Computed values

amorphous In2O3, In atom (bonded to 5 O at 2.09 to 2.23 Å) (the lower in coupling of 2 such), defect-free, quenched sample 7 | DFT-r2SCAN (remark: such values missed their lab check, which had only other elements; a learned potential made the glass) | C_Q(¹¹⁵In): -169 MHz | quadrupolar asymmetry: 0.07
(103)[010] symmetric tilt grain boundary in C11b MoSi2, normal tensile loading at 0 K, zero lateral strain, bicrystal of 36 sites, 3.2 Å minimum width, 12 Å GB spacing, cutoff 450 eV | RPBE (remark: not checked against measurements; usually a few % past an instability) | ideal tensile strength (maximum normal stress): 30.6 GPa
the aqueous cleavage of the In-N bond of InF2(H2O)-NHIn(OH)2(H2O) (a cluster model of InN) by HF2⁻, 3 further explicit waters, etchant at 1 mol/L, a path on which the metal first binds the new group | r2SCAN-D4/SMD//B3LYP-D4 (remark: this method missed its lab check; the change with temperature is unreliable; the metal has fewer neighbors than in many solids, so may react far more easily than its film; the metal may hold too few waters; ωB97M-V's barriers on metals are below measured ones; forms with a further bridge, which can be much lower, were left out) | log10 of the pseudo-first-order Eyring rate constant per bond in s⁻¹ at 80 °C and 1 mol/L etchant: 2.6
C2H5 adsorbed on Ru(0001) precovered with 2.9 tmm per nm², 1.02 nm² cell, tmm: trimethylenemethane | RPBE//rev-vdW-DF2 (remark: the same calculation in rev-vdW-DF2 missed its lab check on clean surfaces) | E_f (vs. CH4(g), H2(g)): 2.93 eV | change in adsorption energy relative to the clean surface (positive = weaker binding): 1.29 eV
F-covered Ag(111) at a coverage of 3.5 F atoms/nm², starting from the clean surface, reaction 1/2 F2(g) → F(surface), 0.86 nm² supercell | rev-vdW-DF2//r2SCAN+rVV10 (remark: r2SCAN+rVV10 missed its lab check) | mean differential reaction energy over the range from zero to this coverage: -2.53 eV | avg. reaction energy, initial coverage 1.2 nm⁻², final coverage as stated: -2.52 eV
α-Al2O3 [No. 167], defect pair of F substituting for O and Hf substituting for Al, most favourable atomic arrangement for each defect charge | DFT-HSE06 (remark: the supercell may bias an open shell's anisotropy; its two charges lie on unlike sites or axes; a charge isn't stable at this strain; not checked against measurements) | (+1/0) charge transition level above the VBM at -2% biaxial strain in the (001) plane: 6.820 eV
free-standing (100) slab of polar orthorhombic (Pca21) ZrO2 with 6 cation layers, polar axis c, unpassivated 1×2 cell, 1 Hf replacing Zr in a 51 Å² cell, dopants at mid-thickness | PBEsol on r2SCAN+rVV10 geometries (remark: not checked against measurements; the doped film is only metastable) | solution energy (taking up monoclinic HfO2 and giving off monoclinic ZrO2): 0.020 eV per Hf | absolute change on doping in the vacuum-level difference between the two faces: 0.02 eV
monoclinic Ga2O3, Ir substituting for Ga, most favourable atomic arrangement for each defect charge | DD-r2SCAN (remark: the supercell may bias an open shell's anisotropy; not checked against measurements) | slope of defect formation energy vs. (001) biaxial tensile strain, charge state +2, Fermi level at VBM: -33 meV/% | strain sensitivity of the charged-state formation energy at the VBM, q = +2, uniaxial tensile stress along [100], signed per unit tensile strain: 21 meV/%
aqueous reaction H3PO4 + Si(OH)3(OSi(OH)(OSi(OH)3)2) → Si(OH)(OSi(OH)3)2(OP(O)(OH)2) + Si(OH)4, 1 M in pure H2O, no dissociation, no explicit solvent waters | LC-ωPBE-D3(BJ)/SMD//B3LYP-D4 (remark: checked against only a few measurements) | ΔG of reaction (25 °C): 1.0 kJ mol⁻¹
gas-phase dissociative electron attachment e⁻ + TeMe(NHtBu) → TeMe⁻ + NHtBu | r2SCAN-D4//ωB97X-D3(BJ) (remark: not checked against measurements) | minimum energy thermochemically required for the reaction at 0 K: 0.23 eV
cubic GaAs, defect pair of B substituting for Ga and Cu substituting for Ga, q = 0 | DFT-r2SCAN (remark: such values missed their lab check, which had only other elements; the ground state's spin is unsure; one k-point can split like atoms by about 0.3 eV) | initial-state ΔE_B(Ga 2p), defective minus perfect crystal, for a single atom 3.3 Å from the defect centre (lower signed value of 2 site types there): -0.06 eV | gallium 2p initial-state chemical shift in binding energy, referenced to the perfect lattice and averaged over the 2 atoms in the higher-valued of 2 distinct sets lying 3.3 Å from the centre of the defect: 0.04 eV | Ga 2p XPS binding energy shift from the pristine host (initial-state approximation, one atom 3.4 Å away from the defect center): -0.10 eV | initial-state chemical shift of the Ga 2p binding energy with respect to the defect-free host, averaged over 2 atoms located 4.5 Å from the center of the defect: -0.18 eV | Ga 2p XPS binding energy shift from the pristine host (initial-state approximation, one atom 5.1 Å away from the defect center): 0.02 eV | Ga 2p XPS binding energy shift from the pristine host (initial-state approximation, one atom 5.2 Å away from the defect center): 0.02 eV
Y-doped wurtzite AlN with Y on 16.7% of cation sites, confined to alternate (0001) planes, zero stress, Al40Y8N48 supercell, homogeneous polarization switching via the layered hexagonal phase | DFT (LDA) | ferroelectric polarization P_s along c, half of the total reversal 2P_s: 122.1 μC/cm²
w-AlN, Ru substituting for Al, charge -2, spin 3/2, about C3v symmetry, nucleus: Al with 4 N at 1.88 to 1.89 Å, 5.23 Å from the atom with the most spin | r2SCAN on HSE06 geometries | quadrupole coupling constant C_Q(²⁷Al): -0.18 MHz | spin-up minus spin-down electron count in the atom's Voronoi cell: 0.002 electrons
gas-phase reaction SiH2F2 + H2 → SiH3F + HF | r2SCAN-D4//ωB97X-D3(BJ) | enthalpy change of the reaction at 298 K: 147.1 kJ mol⁻¹
gaseous Fe(cod)⁻, quartet, anion of: (1,5-cyclooctadiene)iron | ωB97X-D3(BJ) (remark: a ground state's spin is unsure; more diffuse functions might bind the anion more) | zero-point energy E_ZP: 4.890 eV
a-In–Ga–Zn–O with cation ratio In:Ga:Zn = 2:1:3, In atom (bonded to 5 O at 2.03 to 2.57 Å), defect-free, melt-quenched sample 6 | DFT-r2SCAN (remark: such values missed their lab check, which had only other elements; a learned potential made the glass) | C_Q(¹¹⁵In): -277 MHz | quadrupolar asymmetry: 0.42
the gas-phase dissociative ionization e⁻ + B(NMe2)2 → B(NMe2) + NMe2⁺ (rearranged) + 2 e⁻ | r2SCAN-D4//ωB97X-D3(BJ) (remark: not checked against measurements) | minimum energy thermochemically required for the reaction at 0 K: 9.42 eV
an adlayer of MeCp on Rh(100), 1.16 nm² cell | rev-vdW-DF2 (remark: not checked against measurements) | average formation energy per adsorbed species at 0.9 per square nanometre, relative to CH4 and H2 in the gas phase: 3.59 eV | average formation energy per adsorbed species at 1.7 per square nanometre, relative to CH4 and H2 in the gas phase: 3.65 eV | average formation energy per adsorbed species at 2.6 per square nanometre, relative to CH4 and H2 in the gas phase: 3.88 eV | average formation energy per adsorbed species at 3.4 per square nanometre, relative to CH4 and H2 in the gas phase: 4.27 eV
[Cd(H3SiO4)(H2O)5]⁺(aq) = [Cd(H3SiO4)(OH)(H2O)4](aq) + H⁺(aq), ligand, in any protonation state: silicate | DLPNO-CCSD(T)/CBS//B3LYP-D4 plus ωB97M-V/SMD solvation with no outer waters and a literature proton hydration energy (remark: the same calculation in ωB97M-V/SMD missed its lab check; the method's mean absolute error on like measurements is 4.4 log units) | pK_a at 25 °C: 12.7
Zr [P63/mmc], dissolved Sn | optB86b-vdW on r2SCAN geometries (remark: the same calculation in r2SCAN missed its lab check on differences between solutes) | activation energy for vacancy-mediated diffusion at equilibrium, referenced to the most stable site: 2.96 eV
α-cristobalite SiO2(101) with 4.9 single silanols per nm², reaction O-H* + Ti(OMe)4 → O-Ti(OMe)3* + MeOH (first ligand exchange), 1.63 nm² cell | r2SCAN+rVV10 | ZPE contribution to E_a (from the adsorbed state): -0.05 eV | zero-point correction to E_TS − E(separated reactants): -0.03 eV | vibrational zero-point contribution to the adsorption energy ΔE_ads in the pre-reaction complex: 0.02 eV | ZPE correction to the reaction energy from separated reactants to separated products: -0.02 eV
ferroelectric LiTaO3 [R3c], P on Ta's site | DFT-r2SCAN | Bader charge on P for defect charge state q = +4: 3.90 e | Bader charge on P for defect charge state q = +2: 3.88 e | Bader charge on P for defect charge state q = 0: 3.85 e | Bader charge on P for defect charge state q = -2: 2.38 e
Ta4N5 [No. 87], V_Ta–B complex | RPBE on rescaled r2SCAN geometries (remark: not checked against measurements) | log10 of the vacancy concentration per host atom required to trap 50% of the B at 100 °C: -29.3 | log10 of the vacancy concentration per host atom required to trap 50% of the B at 400 °C: -16.4 | log10 of the vacancy concentration per host atom required to trap 50% of the B at 800 °C: -10.4
the aqueous conversion of [Cd(C2H3O2)(OH)(H2O)3] (distorted trigonal bipyramidal, singlet, ligand bound by 1 carboxyl O) to [Cd(C2H3O2)(OH)(H2O)] (tetrahedral, singlet, ligand bound by 2 carboxyl O), balanced by liquid water; ligand, in any protonation state: acetate | PBE0-D3(BJ)/SMD//B3LYP-D4 with no outer waters (remark: not checked against measurements) | ΔG° at 25 °C: -1.9 kJ mol⁻¹
freestanding (110)-oriented film of rocksalt ZnO (Fm-3m, 10 cation layers thick), (2×2) surface cell of 51 Å², 3 H2O adsorbed per side | r2SCAN+rVV10 (remark: this method missed its lab check) | surface energy γ (mean of both faces, relative to the crystal and free H2O at 0 K): 0.13 J/m^2 | energy of adsorption on the initially bare film, per H2O (negative when energetically favoured): -2.017 eV
diamond cubic Si [No. 227], defect pair of a substitutional Ga atom and Mn in an interstitial position, charge +1, spin 5/2, about C3v symmetry, nucleus: Si with 4 Si at 2.35 to 2.36 Å, 4.62 Å from the atom with the most spin, mean of 3 alike | DD-PBE0 on HSE06 geometries | spin-up minus spin-down electron count in the atom's Voronoi cell: 0.009 electrons
ordered Ga0.5Al0.5Sb [No. 115], Rh substituting for Al, ordered phase of the alloy, optimal growth conditions for incorporation, chemical potentials of -1.83 eV (Rh) and -0.48 eV (Al) relative to their elemental references | r2SCAN+rVV10 with HSE06 band edges (remark: not checked against measurements) | formation energy (charge -1, Fermi level at VBM): 3.75 eV | formation energy (charge -2, Fermi level at VBM): 4.83 eV
interstitial O near the interface of SiO2 on the polar faces of 4H-SiC, 3.1 Å into the amorphous SiO2 from interface 1, the Si face, (0001), of 4H-SiC against SiO2, bonded to 1 O + 1 Si at charge 0, bonded to 2 Si at charge -2 | DFT-HSE06 (remark: one site in one model; a metastable level; this method missed its lab check) | ε(-1/-2) − E_VBM, a-SiO2: 3.45 eV | (-1/-2) charge transition level below the CBM of amorphous SiO2: 4.02 eV
single In adatom at a type-A step edge (square microfacet) of Hf(0001) | transition-state theory on RPBE with PBEsol's prefactor (remark: the same calculation in r2SCAN+rVV10 missed its lab check on barriers; the slab's magnetism may be an artefact; only a scale, as the barrier is under 3 kT) | per-path rate constant for adatom hopping on the terrace at 250 °C: 1.5e+11 s⁻¹ | per-path rate constant for adatom hopping on the terrace at 400 °C: 2.7e+11 s⁻¹
SiH2(GeH3)-H + H2SO5 reaction (aqueous Si-H oxidation, cluster model of SiGe), concerted oxidation pathway, 3 extra explicit waters, 1 mol L⁻¹ pre-associated etchant | ωB97M-V/C-PCM//B3LYP-D4 (remark: this method missed its lab check; the change with temperature is unreliable; B3LYP-D4 and ωB97M-V disagree, so the saddle may be misplaced; probably too high, as this functional overestimates saddles with a long O-O bond) | log10(k_Eyring/s⁻¹) per bond at 80 °C with 1 mol/L pre-associated etchant: -11.8 | log10(k_Eyring/s⁻¹) per bond at 130 °C with 1 mol/L pre-associated etchant: -9.6
In-Zn-O in the amorphous phase (In:Zn at. ratio 1:3), Zn atom (bonded to 4 O; 3.65 Å from the defect) at interstitial H (charge +1; as a hydroxyl; nearest metals Zn at 2.3 Å, In at 2.5 Å, In at 2.5 Å, In at 2.7 Å and In at 2.8 Å) | DFT-r2SCAN (remark: such values missed their lab check; a learned potential made the glass) | zinc-67 quadrupolar coupling C_Q: -5.9 MHz | quadrupolar asymmetry: 0.87
Br-substituted TiO2-terminated tetragonal SrTiO3(001), initially bare, with 5.0 O per nm² each swapped for 2 Br, 1.21 nm² supercell | r2SCAN+rVV10 (remark: a rebuilt layer, which a real surface needn't reach) | Bader charge before modification (mean), lifted surface Ti bonded to 3 added Br: 2.29 e | average Bader charge after modification on lifted surface Ti bonded to 3 added Br: 2.17 e | mean d(Ti–O) of intact back bonds before modification (lifted surface Ti bearing 3 added Br): 1.944 Å | d_avg of uncleaved titanium–oxygen back bonds once the surface is modified (lifted surface Ti carrying 3 added Br): 1.804 Å